Relaxed structures from a DFT study of BCl3 adsorbed on GaN(10-10), with one NH2 on each top Ga and one H on each top N

They can include metastable forms and reference structures, such as a clean host or a free molecule. Learned potentials proposed many of the starting structures, and made any amorphous part.

A slab (BCl3Ga48H36N60), relaxed in r2SCAN+rVV10 with the first 72 atoms held:
148
Lattice="10.8451 0 0 -4.9375 9.0948 0 0 0 35" pbc="T T F"
H 2.153 0.94 5
H 4.947 2.454 5.001
H 7.739 3.969 5
H -0.313 5.485 5.001
H 2.476 7.003 5
H 5.271 8.517 5.001
H 4.32 0.944 5.148
H 7.113 2.458 5.148
H -0.94 3.975 5.149
H 1.854 5.49 5.149
H 4.644 7.007 5.148
H -3.407 8.523 5.148
N 1.445 0.383 5.471
N 4.237 1.899 5.471
N 7.03 3.414 5.471
N -1.023 4.93 5.472
N 1.769 6.446 5.472
N 4.561 7.962 5.471
H 8.385 1.216 6.479
H 0.332 2.733 6.479
H 3.125 4.248 6.479
H 5.918 5.764 6.479
H -2.135 7.279 6.479
H 0.656 8.796 6.479
Ga 1.394 0.711 7.309
Ga 4.186 2.227 7.309
Ga 6.979 3.743 7.309
Ga -1.074 5.258 7.309
Ga 1.718 6.775 7.31
Ga 4.51 8.29 7.309
N 8.537 0.934 7.448
N 0.484 2.45 7.448
N 3.276 3.966 7.448
N 6.068 5.481 7.448
N -1.985 6.997 7.448
N 0.807 8.513 7.448
Ga 6.809 0.778 8.312
N 3.084 0.95 8.274
Ga -1.244 2.294 8.312
N 5.876 2.466 8.274
Ga 1.548 3.81 8.312
N 8.668 3.982 8.274
Ga 4.341 5.326 8.312
N 0.615 5.498 8.275
Ga -3.712 6.841 8.312
N 3.407 7.013 8.274
Ga -0.92 8.357 8.312
N 6.199 8.529 8.274
N 7.122 0.198 10.128
Ga 2.789 1.514 10.105
N -0.93 1.714 10.127
Ga 5.582 3.03 10.106
N 1.862 3.23 10.127
Ga 8.374 4.546 10.106
N 4.654 4.745 10.127
Ga 0.321 6.062 10.106
N -3.399 6.261 10.127
Ga 3.113 7.577 10.106
N -0.607 7.777 10.128
Ga 5.905 9.093 10.105
Ga 5.421 0.001 11.048
N 1.697 0.198 11.031
Ga 8.213 1.517 11.047
N 4.489 1.714 11.031
Ga 0.16 3.033 11.048
N 7.282 3.229 11.032
Ga 2.952 4.549 11.048
N -0.771 4.745 11.031
Ga 5.745 6.064 11.048
N 2.021 6.261 11.031
Ga -2.309 7.58 11.048
N 4.813 7.777 11.031
Ga 1.393 0.757 12.863
N 8.519 0.958 12.879
Ga 4.184 2.274 12.863
N 0.464 2.469 12.877
Ga 6.978 3.789 12.862
N 3.258 3.988 12.879
Ga -1.077 5.304 12.862
N 6.05 5.503 12.877
Ga 1.716 6.823 12.861
N -2.005 7.017 12.875
Ga 4.51 8.34 12.865
N 0.79 8.538 12.876
Ga 6.82 0.758 13.804
N 3.093 0.957 13.788
Ga -1.233 2.271 13.808
N 5.884 2.472 13.787
Ga 1.553 3.785 13.791
N 8.677 3.982 13.781
Ga 4.352 5.311 13.794
N 0.628 5.498 13.777
Ga -3.705 6.824 13.802
N 3.416 7.018 13.783
Ga -0.912 8.337 13.796
N -4.634 8.537 13.784
Ga 0.001 0.012 15.61
N 7.13 0.21 15.632
Ga 2.776 1.52 15.609
N -0.918 1.712 15.641
Ga 5.577 3.05 15.602
N 1.859 3.225 15.628
Ga -2.48 4.572 15.596
N 4.657 4.752 15.638
Ga 0.304 6.079 15.594
N 7.435 6.26 15.625
Ga 3.097 7.605 15.601
N -0.604 7.777 15.612
N 1.73 0.153 16.481
N 4.504 1.688 16.473
N 7.291 3.215 16.473
Ga 2.958 4.546 16.502
N -0.757 4.715 16.462
N 2.027 6.236 16.476
N 4.813 7.764 16.451
Ga 8.237 1.495 16.613
Ga 0.163 3.011 16.606
Ga 5.76 6.067 16.602
Ga -2.271 7.519 16.605
Ga 0.513 9.045 16.589
H 7.106 3.519 17.43
H -1.007 5.104 17.385
H 1.835 6.606 17.417
H 4.68 8.04 17.427
H 1.537 0.384 17.458
H 4.361 1.932 17.451
N -1.831 6.753 18.261
N 0.853 8.45 18.326
N 8.306 1.133 18.437
N 0.619 2.703 18.418
N 3.12 4.016 18.406
N 5.979 5.622 18.41
H 2.314 3.368 18.613
H 6.93 5.314 18.596
H -0.892 7.011 18.555
H 0.431 1.758 18.747
H 4.025 3.639 18.671
H 1.688 8.931 18.673
H 9.048 0.542 18.799
H 8.294 1.961 19.021
H 0.065 3.296 19.032
H 3.036 4.865 18.98
H -2.46 7.026 19.011
H 0.116 8.64 18.998
Cl -4.521 8.426 19.397
B 5.55 6.437 19.527
Cl 3.71 6.864 19.535
Cl 6.122 5.863 21.155

A slab (Ga48H36N60), relaxed in r2SCAN+rVV10 with the first 72 atoms held:
144
Lattice="10.8451 0 0 -4.9375 9.0948 0 0 0 31" pbc="T T F"
H 2.153 0.94 5
H 4.947 2.454 5.001
H 7.739 3.969 5
H -0.313 5.485 5.001
H 2.476 7.003 5
H 5.271 8.517 5.001
H 4.32 0.944 5.148
H 7.113 2.458 5.148
H -0.94 3.975 5.149
H 1.854 5.49 5.149
H 4.644 7.007 5.148
H -3.407 8.523 5.148
N 1.445 0.383 5.471
N 4.237 1.899 5.471
N 7.03 3.414 5.471
N -1.023 4.93 5.472
N 1.769 6.446 5.472
N 4.561 7.962 5.471
H 8.385 1.216 6.479
H 0.332 2.733 6.479
H 3.125 4.248 6.479
H 5.918 5.764 6.479
H -2.135 7.279 6.479
H 0.656 8.796 6.479
Ga 1.394 0.711 7.309
Ga 4.186 2.227 7.309
Ga 6.979 3.743 7.309
Ga -1.074 5.258 7.309
Ga 1.718 6.775 7.31
Ga 4.51 8.29 7.309
N 8.537 0.934 7.448
N 0.484 2.45 7.448
N 3.276 3.966 7.448
N 6.068 5.481 7.448
N -1.985 6.997 7.448
N 0.807 8.513 7.448
Ga 6.809 0.778 8.312
N 3.084 0.95 8.274
Ga -1.244 2.294 8.312
N 5.876 2.466 8.274
Ga 1.548 3.81 8.312
N 8.668 3.982 8.274
Ga 4.341 5.326 8.312
N 0.615 5.498 8.275
Ga -3.712 6.841 8.312
N 3.407 7.013 8.274
Ga -0.92 8.357 8.312
N 6.199 8.529 8.274
N 7.122 0.198 10.128
Ga 2.789 1.514 10.105
N -0.93 1.714 10.127
Ga 5.582 3.03 10.106
N 1.862 3.23 10.127
Ga 8.374 4.546 10.106
N 4.654 4.745 10.127
Ga 0.321 6.062 10.106
N -3.399 6.261 10.127
Ga 3.113 7.577 10.106
N -0.607 7.777 10.128
Ga 5.905 9.093 10.105
Ga 5.421 0.001 11.048
N 1.697 0.198 11.031
Ga 8.213 1.517 11.047
N 4.489 1.714 11.031
Ga 0.16 3.033 11.048
N 7.282 3.229 11.032
Ga 2.952 4.549 11.048
N -0.771 4.745 11.031
Ga 5.745 6.064 11.048
N 2.021 6.261 11.031
Ga -2.309 7.58 11.048
N 4.813 7.777 11.031
Ga 1.393 0.759 12.864
N 8.516 0.955 12.88
Ga 4.186 2.275 12.862
N 0.463 2.47 12.878
Ga 6.978 3.788 12.864
N 3.257 3.987 12.876
Ga -1.075 5.306 12.861
N 6.048 5.501 12.875
Ga 1.718 6.822 12.863
N -2.005 7.018 12.875
Ga 4.509 8.338 12.864
N 0.789 8.534 12.877
Ga 6.816 0.755 13.803
N 3.095 0.956 13.783
Ga 9.61 2.27 13.802
N 5.886 2.468 13.785
Ga 1.558 3.788 13.798
N -2.163 3.985 13.782
Ga 4.349 5.305 13.799
N 0.627 5.501 13.781
Ga 7.139 6.821 13.796
N 3.419 7.019 13.787
Ga -0.914 8.337 13.796
N 6.209 8.535 13.787
Ga 10.838 0.007 15.609
N 7.122 0.195 15.636
Ga 2.784 1.531 15.604
N 9.912 1.705 15.638
Ga 5.566 3.047 15.603
N 1.857 3.226 15.625
Ga 8.361 4.568 15.597
N 4.645 4.745 15.625
Ga 0.317 6.084 15.598
N 7.436 6.261 15.62
Ga 3.111 7.593 15.607
N -0.607 7.779 15.619
N 1.722 0.163 16.468
N 4.505 1.681 16.489
N 7.291 3.211 16.463
N -0.749 4.714 16.474
N 2.039 6.234 16.477
N 4.832 7.748 16.494
Ga 8.22 1.495 16.584
Ga 0.176 2.993 16.585
Ga 2.965 4.511 16.593
Ga 5.758 6.019 16.593
Ga -2.284 7.527 16.582
Ga 0.501 9.058 16.592
H 1.604 0.459 17.438
H 4.326 2.063 17.425
H 7.122 3.581 17.405
H -0.948 5.072 17.412
H 1.805 6.571 17.416
H 4.624 8.102 17.433
N 3.301 3.877 18.333
N 6.115 5.366 18.322
N 0.794 8.37 18.325
N 8.487 0.953 18.375
N 0.555 2.473 18.361
N -2.073 7.081 18.381
H 2.534 3.262 18.61
H 5.39 4.72 18.623
H 0.193 1.573 18.653
H -2.568 6.25 18.683
H -1.116 7.055 18.711
H 1.737 8.523 18.665
H 9.141 1.586 18.826
H 7.627 1.058 18.907
H 3.345 4.609 19.034
H 6.194 6.08 19.037
H 0.165 8.729 19.036
H 0.288 3.138 19.078
